DFT results

Crystal  Symmetry  Case  Theory  Remark  Result  measured
monoclinic magnesium gallium oxide (MgGa4O7)  #15  -  r²SCAN  -  strongest infrared line 570 cm-1; strongest infrared line's intensity 1169 km/mol; total infrared intensity 6810 km/mol; highest polar longitudinal frequency 824 cm-1  -
monoclinic LaKSiS4  #4  -  r2SCAN and r2SCAN+rVV10  signs depend on the cell's orientation  ions' part of the Pockels coefficient (r12) 1.98 pm/V; ions' part of the Pockels coefficient (r32) 1.26 pm/V; ions' part of the Pockels coefficient (r61) 0.19 pm/V; ions' part of the Pockels coefficient (r52) -0.41 pm/V; ions' part of the Pockels coefficient (r22) 0.53 pm/V; ions' part of the Pockels coefficient (r43) 0.04 pm/V  -
monoclinic silver zinc gallium selenide (AgZn2GaSe4)  #6  -  r²SCAN  may be too low, without LO-TO splitting  highest phonon frequency 289 cm-1  -
cubic ordered InAs0.25P0.75  #215  holes  r2SCAN with spin–orbit coupling  The undoped crystal's own electrons and holes change the coefficient by 10 μV/K or more up to 10¹⁸ per cm³ at 900 K, and the second set's often at heavier doping and lower temperature too. Those values hang on the gap, and on giving electrons and holes the same relaxation time. r2SCAN usually makes a gap too narrow. HSE06 gives these bands a gap of 1.10 eV  Seebeck coefficient at 600 K (doping 1e+18 per cm³) 604 μV/K; Seebeck coefficient at 600 K (doping 1e+19 per cm³) 408 μV/K; Seebeck coefficient at 600 K (doping 1e+20 per cm³) 225 μV/K; Seebeck coefficient at 600 K (doping 1e+21 per cm³) 86 μV/K  -
K2CdPb  Cmcm  electrons  HSE06 with spin–orbit coupling  -  Seebeck coefficient at 600 K (doping 1e+18 per cm³) -122 μV/K; Seebeck coefficient at 600 K (doping 1e+19 per cm³) -292 μV/K; Seebeck coefficient at 600 K (doping 1e+20 per cm³) -203 μV/K; Seebeck coefficient at 600 K (doping 1e+21 per cm³) -69 μV/K  -
rhombohedral ordered BaTe0.5S0.5  #166  T/K = 600  r2SCAN+rVV10  -  lattice thermal conductivity 1.7 W/(m K); isotopically pure lattice thermal conductivity 1.7 W/(m K); lattice thermal conductivity in 100 nm grains 1.3 W/(m K); lattice thermal diffusivity 1.5 mm²/s; isochoric heat capacity 1.10 MJ/(m³ K); heat capacity weighted anharmonic linewidth percent of frequency 4.7  -
monoclinic Ag2GeF6  #14  -  r²SCAN  -  strongest infrared line 574 cm-1; strongest infrared line's intensity 233 km/mol; total infrared intensity 1679 km/mol; highest polar longitudinal frequency 628 cm-1  -
trigonal strontium magnesium iron hydride (SrMg2FeH8)  #164  T/K = 300  r²SCAN  -  frequency below which heat is carried in 100 nm grains (50%) 102 cm-1; frequency below which heat is carried in 100 nm grains (90%) 256 cm-1  -
zincite (ZnO)  -  -  r²SCAN  -  highest polar longitudinal frequency 567 cm-1  zone-centre LO phonon = 72 meV (approximate)
Ag2MnInSe4  I-4  -  r2SCAN+rVV10  -  vibrational free energy (50 K) 22 meV/atom; vibrational free energy (100 K) 14 meV/atom; vibrational free energy (200 K) -14 meV/atom; vibrational free energy (298 K) -54 meV/atom; vibrational free energy (600 K) -219 meV/atom; vibrational free energy (1000 K) -498 meV/atom  -
PbPdF4  I4/mcm  holes  r2SCAN with spin–orbit coupling  The undoped crystal's own electrons and holes change the coefficient by 10 μV/K or more up to 10¹⁹ per cm³ at 900 K, and the second set's often at heavier doping and lower temperature too. Those values, of which some even have their sign reversed, hang on the gap, and on giving electrons and holes the same relaxation time. r2SCAN usually makes a gap too narrow. HSE06 gives these bands a gap of 2.87 eV; The holes are so heavy that they may hop rather than move in bands, which the calculation assumes  Seebeck coefficient at 300 K (doping 1e+18 per cm³) 698 μV/K; Seebeck coefficient at 300 K (doping 1e+19 per cm³) 500 μV/K; Seebeck coefficient at 300 K (doping 1e+20 per cm³) 312 μV/K; Seebeck coefficient at 300 K (doping 1e+21 per cm³) 160 μV/K  -
monoclinic manganese titanium oxide (Mn2Ti3O8)  #12  -  r2SCAN+U  -  mean on site force constant (Mn) 114 N/m; mean on site force constant (Ti) 346 N/m; mean on site force constant (O) 204 N/m  -
orthorhombic barium magnesium arsenide (Ba2MgAs2)  #36  -  r2SCAN with spin–orbit coupling  The undoped crystal's own electrons and holes change the coefficient by 10 μV/K or more up to 10¹⁸ per cm³ at 900 K, and the second set's often at heavier doping and lower temperature too. Those values hang on the gap, and on giving electrons and holes the same relaxation time. r2SCAN usually makes a gap too narrow. HSE06 gives these bands a gap of 1.40 eV  undoped conductivity over relaxation time (600 K) 5e-05 ×10¹⁸ per Ω m s; undoped conductivity over relaxation time (900 K) 0.0041 ×10¹⁸ per Ω m s  -
orthorhombic magnesium palladium platinum oxide (MgPd2PtO6)  #65  -  r2SCAN with spin–orbit coupling  The undoped crystal's own electrons and holes change the coefficient by 10 μV/K or more up to 10²⁰ per cm³ at 300 K, up to 10²⁰ at 600 K and up to 10²¹ at 900 K, and the second set's often at heavier doping and lower temperature too. Those values hang on the gap, and on giving electrons and holes the same relaxation time. r2SCAN usually makes a gap too narrow. HSE06 gives these bands a gap of 0.32 eV  undoped Seebeck coefficient with scattering by density of states (300 K) 67 μV/K; undoped Seebeck coefficient with scattering by density of states (600 K) 145 μV/K; undoped Seebeck coefficient with scattering by density of states (900 K) 175 μV/K  -
monoclinic Ru2O2F3  #15  -  r²SCAN  -  magnetic moment 0.00 μB/atom  -
Mn(H2PO4)2·2H2O  P21/c  -  r2SCAN+U+rVV10 and HSE06  -  static dielectric constant 5.5  -